SnCdAg2Te3Se (space group Cm) | r²SCAN | ρ_calc: 5.824 g/cm^3 | nearest-neighbor distance averaged over all atoms: 2.690 angstrom | cell parameter a: 8.922 angstrom | b: 9.033 angstrom | c lattice constant: 7.796 angstrom | conventional-cell β: 124.4 °
Ti-Mo-Al compound Ti2MoAl5 (space group Pmmm) | r²SCAN | ρ_calc: 4.376 g/cm^3 | nearest-neighbor distance averaged over all atoms: 2.723 angstrom | cell parameter a: 3.795 angstrom | b: 4.046 angstrom | c lattice constant: 8.072 angstrom | average nearest-neighbor distance at the 12-coordinate Mo site: 2.803 angstrom
Pd-Au compound Pd3Au (space group Pmm2) | r²SCAN | ρ_calc: 13.71 g/cm^3 | nearest-neighbor distance averaged over all atoms: 2.762 angstrom | cell parameter a: 2.762 angstrom | b: 4.662 angstrom | c lattice constant: 4.856 angstrom | d_min(Au–any atom): 2.762 angstrom
Ag2SnSTe2 (space group P3m1) | GGA-PBEsol | ρ_calc: 7.388 g/cm^3 | nearest-neighbor distance averaged over all atoms: 2.803 angstrom | cell parameter a: 4.031 angstrom | c lattice constant: 9.931 angstrom | average nearest-neighbor distance at the 6-coordinate Ag site: 2.833 angstrom
Ti-Ag-In compound TiAg2In (space group P2/m) | GGA-PBEsol | ρ_calc: 8.815 g/cm^3 | nearest-neighbor distance averaged over all atoms: 2.776 angstrom | cell parameter a: 2.832 angstrom | b: 4.709 angstrom | c lattice constant: 5.363 angstrom | conventional-cell β: 94.68 °
Cu-In compound CuIn2 (space group R-3m) | GGA-PBEsol | ρ_calc: 7.890 g/cm^3 | nearest-neighbor distance averaged over all atoms: 2.706 angstrom | cell parameter a: 3.340 angstrom | c lattice constant: 19.16 angstrom | average nearest-neighbor distance at the 12-coordinate Cu site: 3.023 angstrom
Mg-Y-Ag-Au compound Mg2Y2Ag3Au (space group I4mm) | r²SCAN | ρ_calc: 7.423 g/cm^3 | nearest-neighbor distance averaged over all atoms: 2.933 angstrom | cell parameter a: 4.881 angstrom | c lattice constant: 14.03 angstrom | average distance from Au to its 14 nearest neighbors: 3.200 angstrom | average distance from Ag to its 14 nearest neighbors: 3.209 angstrom
SrAgPd2Ga (space group I-4m2) | r²SCAN | ρ_calc: 7.555 g/cm^3 | nearest-neighbor distance averaged over all atoms: 2.768 angstrom | cell parameter a: 4.315 angstrom | c lattice constant: 11.29 angstrom | average nearest-neighbor distance at the 4-coordinate Ag site: 2.629 angstrom